Fe6InSb (space group P4/mmm) (biaxially strained by +1.2% in the (001) plane) was studied in r2SCAN meta-GGA, where its volume equals 14.2 Å³ per atom.